Calculated properties

* Co1 Ni2 Ru2 [C2/m, monoclinic]: r²SCAN net spin moment 0.74 μB per atom